At the HSE06 level, an O atom (bonded to 2 Hf at 2.09 to 2.10 Å and 1 Zr at 2.21 Å; 2.5 Å from the defect's centre; 5.5 Å into the orthorhombic Hf0.5Zr0.5O2 from the interface) at an O vacancy (charge +2; 3.0 Å into the orthorhombic Hf0.5Zr0.5O2 from the interface) in a stack of layer of (100)-oriented o-Hf$_{0.5}$Zr$_{0.5}$O$_{2}$ with an amorphous SiO$_{2}$ underlayer (remark: one small model of the interface; the alloy is an ordered stand-in) shows an intrinsic-atomic-orbital (IAO) charge of O (ground state) of -0.82 e.

According to HSE06, an O atom (bonded to 2 Si at 1.63 to 1.66 Å with an angle of 121°; 1.0 Å into the amorphous Si3N4 from the interface) in a stack of layer of SiO$_{2}$ on top of Si$_{3}$N$_{4}$ (remark: one small model of the interface) has an intrinsic-atomic-orbital (IAO) charge of O (ground state) of -0.90 e.